First-principles data

crystal; theory; shortest bond from adsorbate C to surface Ru [Å]; longest C-C bond length within the adsorbate [Å]
cyclo[C(CH2)CHCHCHCH]* on Ru(0001); rev-vdW-DF2; 2.16; 1.48